crystal, case, theory, remark, result
a-SiO₂ slab with 4.1 surface OH per nm², "reaction O-H* + HfCp(NMe2)3 → O-Hf(C5H5)(NMe2)2* + HNMe2 (HfCp(NMe2)3 = (cyclopentadienyl)tris(dimethylamido)hafnium) at a full inhibitor layer of (dimethylamino)trimethylsilane (bound by SiMe3(NMe2) + H* → SiC3H9* + C2H7N; 2.8 per nm²), less one molecule per cell,, 1.45 nm² cell, gas at 10 Pa", transition-state theory on ωB97M-V//r2SCAN+rVV10, not checked against measurements; one patch of a glass that a learned potential made; the slab has a lower form; with estimated vibrations, "log10 of the net rate per site in s⁻¹, ignoring competing reactions (150 °C) 3.4; log10 of the net rate per site in s⁻¹, ignoring competing reactions (250 °C) 2.0; log10 of the net rate per site in s⁻¹, ignoring competing reactions (350 °C) 1.1"
amorphous HfO2 with 6.7 OH per nm², "reaction O-[C4H12NSi]* + HfCp2Cl2 → O-Hf(C5H5)2Cl* + [C4H12NSi]Cl (HfCp2Cl2 = dichlorobis(cyclopentadienyl)hafnium) at a full inhibitor layer of bis(dimethylamino)dimethylsilane (bound by SiMe2(NMe2)2 + H* → SiC4H12N* + C2H7N; 1.7 per nm²), 1.19 nm² cell, gas at 10 Pa", transition-state theory on HSE06-D3(BJ)//r2SCAN+rVV10, "not checked against measurements; from a constrained structure, not a true saddle; one patch of a glass that a learned potential made; the final products' energy is unknown; with estimated vibrations", "log10 of the net rate per site in s⁻¹, ignoring competing reactions (150 °C) -38.1; log10 of the net rate per site in s⁻¹, ignoring competing reactions (250 °C) -30.9; log10 of the net rate per site in s⁻¹, ignoring competing reactions (350 °C) -26.0"
bare (0001) face of ruthenium, "reaction C6H13S* → C6H13* + S* at a full inhibitor layer of hexanethiol (bound by HexSH → C6H13S* + ½ H2; 5.7 per nm²), 1.57 nm² cell", transition-state theory on rev-vdW-DF2//r2SCAN+rVV10, "r2SCAN+rVV10 missed its lab check on layers' densities and losses; the loss may only thin the layer; the product can fall back, so it assumes a further step that takes 1 s; the products may lie far above their lowest places", "log10 of the net rate per site in s⁻¹, ignoring competing reactions (150 °C) -4.3; log10 of the net rate per site in s⁻¹, ignoring competing reactions (250 °C) -3.4; log10 of the net rate per site in s⁻¹, ignoring competing reactions (350 °C) -2.9; log10 of the net rate per site in s⁻¹, ignoring competing reactions (450 °C) -2.5"
bare (110) face of tungsten, "reaction MoCl5 → MoCl4* + Cl* at a full inhibitor layer of iodoethane (bound by EtI → C2H4* + I* + ½ H2; 2.7 per nm²), less one molecule per cell,, 1.48 nm² cell, gas at 10 Pa", transition-state theory on optB88-vdW//r2SCAN+rVV10, "not checked against measurements; an unconfirmed saddle; its electronic state is in doubt; the inhibitors move aside, over an unknown barrier; the product can fall back, so it assumes a further step that takes 1 s; the reference layer relaxed to a lower form; with estimated vibrations", "log10 of the net rate per site in s⁻¹, ignoring competing reactions (250 °C) -0.7; log10 of the net rate per site in s⁻¹, ignoring competing reactions (400 °C) -0.4; log10 of the net rate per site in s⁻¹, ignoring competing reactions (550 °C) -0.1"
a-Al₂O₃ slab with 7.2 surface OH per nm², "reaction [C6H5S]* + MoO2Cl2 → Cl* + [C6H5S]MoO2Cl at a full inhibitor layer of benzenethiol (bound by PhSH + OH* → C6H5S* + H2O; 2.7 per nm²), 1.11 nm² cell, gas at 10 Pa", transition-state theory on HSE06-D3(BJ)//r2SCAN+rVV10, "not checked against measurements; from a constrained structure, not a true saddle; one patch of a glass that a learned potential made; the slab has a lower form; with estimated vibrations", "log10 of the net rate per site in s⁻¹, ignoring competing reactions (250 °C) 4.2; log10 of the net rate per site in s⁻¹, ignoring competing reactions (400 °C) 4.2; log10 of the net rate per site in s⁻¹, ignoring competing reactions (550 °C) 4.1"
"β-Si₃N₄(0001) with mixed OH/NH termination (6.0 and 6.0 groups per nm², respectively)", "reaction O-H* + Ru(tmm)(CO)3 → O-Ru(CO)3(tmm·H)* (Ru(tmm)(CO)3 = tricarbonyl(trimethylenemethane)ruthenium) at a full inhibitor layer of (dimethylamino)trimethylsilane (bound by SiMe3(NMe2) + H* → SiC3H9* + C2H7N; 2.0 per nm²), less one molecule per cell,, 1.50 nm² cell, gas at 10 Pa", transition-state theory on r2SCAN+rVV10, "not checked against measurements; the product can fall back, so it assumes a further step that takes 1 s; the slab has a lower form; with estimated vibrations", "log10 of the net rate per site in s⁻¹, ignoring competing reactions (150 °C) -9.9; log10 of the net rate per site in s⁻¹, ignoring competing reactions (250 °C) -9.2; log10 of the net rate per site in s⁻¹, ignoring competing reactions (350 °C) -10.0"
"AlN(0001), with NH2 on three in four of the top Al atoms and NH3 on the rest", "reaction N-H* + MoOF4 → N-MoOF3* + HF, 1.00 nm² cell, gas at 10 Pa", transition-state theory on HSE06-D3(BJ)//r2SCAN+rVV10, r2SCAN+rVV10 missed its lab check on sticking probabilities; an unconfirmed saddle; includes a surface proton's move; other bonds change too; the polar slab has an unscreened field; the saddle may be that of another motion; with estimated vibrations, "log10 of the net rate per site in s⁻¹, ignoring competing reactions (150 °C) 4.2; log10 of the net rate per site in s⁻¹, ignoring competing reactions (250 °C) 3.8; log10 of the net rate per site in s⁻¹, ignoring competing reactions (350 °C) 3.3; log10 of the net rate per site in s⁻¹, ignoring competing reactions (450 °C) 2.9"
a-Ta₂O₅ slab with 4.7 surface OH per nm², "reaction C4H12NSi* + H2O → C4H13NOSi + H* at a full inhibitor layer of bis(dimethylamino)dimethylsilane (bound by SiMe2(NMe2)2 + H* → SiC4H12N* + C2H7N; 3.1 per nm²), 1.27 nm² cell, gas at 10 Pa", transition-state theory on optB88-vdW//r2SCAN+rVV10, r2SCAN+rVV10 missed its lab check on layers' densities and losses; a higher saddle may lie on the way; one patch of a glass that a learned potential made; the loss may only thin the layer; the slab has a lower form; with estimated vibrations, "log10 of the net rate per site in s⁻¹, ignoring competing reactions (150 °C) -12.4; log10 of the net rate per site in s⁻¹, ignoring competing reactions (250 °C) -10.0; log10 of the net rate per site in s⁻¹, ignoring competing reactions (350 °C) -8.4; log10 of the net rate per site in s⁻¹, ignoring competing reactions (450 °C) -7.2"
Cu2O(100) with 5.6 bridging OH per nm² (a model of copper's native oxide), "reaction O-H* + HfCl4 → O-HfCl3* + HCl, 1.43 nm² cell, gas at 10 Pa", transition-state theory on rev-vdW-DF2//r2SCAN+rVV10, this method missed its lab check on sticking probabilities; with estimated vibrations, "log10 of the net rate per site in s⁻¹, ignoring competing reactions (150 °C) 3.8; log10 of the net rate per site in s⁻¹, ignoring competing reactions (250 °C) 4.0; log10 of the net rate per site in s⁻¹, ignoring competing reactions (350 °C) 3.7; log10 of the net rate per site in s⁻¹, ignoring competing reactions (450 °C) 3.4"
bare Mo(110), "reaction Mo(C6H6)2 → C12H11Mo* + H* (by C-H scission), 1.12 nm² cell, gas at 10 Pa", transition-state theory on rev-vdW-DF2//r2SCAN+rVV10, this method missed its lab check on sticking probabilities; a structure isn't fully relaxed; assumes that the H is carried off; crowded by its periodic images; the adsorbed molecule has a nearly broken bond, "log10 of the net rate per site in s⁻¹, ignoring competing reactions (150 °C) 1.2; log10 of the net rate per site in s⁻¹, ignoring competing reactions (250 °C) 3.4; log10 of the net rate per site in s⁻¹, ignoring competing reactions (350 °C) 4.1; log10 of the net rate per site in s⁻¹, ignoring competing reactions (450 °C) 4.1"
bare (111) face of copper, "reaction [C4H4N]* + Hf(NMe2)4 → NMe2* + [C4H4N]Hf(NMe2)3* (Hf(NMe2)4 = tetrakis(dimethylamido)hafnium) at a full inhibitor layer of pyrrole (bound by pyrrole → C4H4N* + ½ H2; 4.0 per nm²), less one molecule per cell,, 1.48 nm² cell, gas at 10 Pa", transition-state theory on optB88-vdW//r2SCAN+rVV10, "not checked against measurements; the product can fall back, so it assumes a further step that takes 1 s; with estimated vibrations", "log10 of the net rate per site in s⁻¹, ignoring competing reactions (150 °C) -1.3; log10 of the net rate per site in s⁻¹, ignoring competing reactions (250 °C) -4.6; log10 of the net rate per site in s⁻¹, ignoring competing reactions (350 °C) -6.8"
amorphous TiO2 with 4.1 OH per nm², "reaction O-[C6H11]* + MoCl5 → O-MoCl4* + [C6H11]Cl at a full inhibitor layer of 3-hexyne (bound by hexyne + H* → C6H11*; 2.7 per nm²), 1.46 nm² cell, gas at 10 Pa", transition-state theory on HSE06-D3(BJ)//r2SCAN+rVV10, not checked against measurements; an unconfirmed saddle; one patch of a glass that a learned potential made; the separated products may be too high; with estimated vibrations, "log10 of the net rate per site in s⁻¹, ignoring competing reactions (250 °C) -5.8; log10 of the net rate per site in s⁻¹, ignoring competing reactions (400 °C) -4.9; log10 of the net rate per site in s⁻¹, ignoring competing reactions (550 °C) -4.3"
"amorphous Si₂N₂O surface terminated with 1.7 NH₂, 3.4 OH and 3.4 NH groups per nm²", "reaction N-H* + Ge2H6 → N-GeH3* + GeH4, 1.18 nm² cell, gas at 10 Pa", transition-state theory on optB88-vdW//r2SCAN+rVV10, "r2SCAN+rVV10 missed its lab check on sticking probabilities; a higher saddle may lie on the way; an approximate top, which may be no true saddle; its edge-sharing tetrahedra may be unusually reactive; one patch of a glass that a learned potential made; the slab has a lower form; with estimated vibrations", "log10 of the net rate per site in s⁻¹, ignoring competing reactions (150 °C) -13.5; log10 of the net rate per site in s⁻¹, ignoring competing reactions (250 °C) -10.9; log10 of the net rate per site in s⁻¹, ignoring competing reactions (350 °C) -9.2; log10 of the net rate per site in s⁻¹, ignoring competing reactions (450 °C) -7.9"
"hydroxylated (1̄11) surface of monoclinic ZrO₂, with 4.5 bridging OH groups per nm²", "reaction MoCl5 → MoCl4* + Cl*, 1.33 nm² cell, gas at 10 Pa", transition-state theory on optB88-vdW//r2SCAN+rVV10, "r2SCAN+rVV10 missed its lab check on sticking probabilities; an unconfirmed saddle; includes a rearrangement of the surface; other bonds change too; the product can fall back, so it assumes a further step that takes 1 s; the saddle may be that of another motion; with estimated vibrations", "log10 of the net rate per site in s⁻¹, ignoring competing reactions (150 °C) 3.6; log10 of the net rate per site in s⁻¹, ignoring competing reactions (250 °C) 2.9; log10 of the net rate per site in s⁻¹, ignoring competing reactions (350 °C) 2.5; log10 of the net rate per site in s⁻¹, ignoring competing reactions (450 °C) 2.1"
bare TiN(100), "reaction acetone → C3H6O* (in which its C bonds to the surface's N), 1.16 nm² cell, gas at 10 Pa", transition-state theory on optB88-vdW//r2SCAN+rVV10, "r2SCAN+rVV10 missed its lab check on sticking probabilities; the product can fall back, so it assumes a further step that takes 1 s; with estimated vibrations", "log10 of the net rate per site in s⁻¹, ignoring competing reactions (150 °C) -5.1; log10 of the net rate per site in s⁻¹, ignoring competing reactions (250 °C) -6.8; log10 of the net rate per site in s⁻¹, ignoring competing reactions (350 °C) -7.9; log10 of the net rate per site in s⁻¹, ignoring competing reactions (450 °C) -8.7"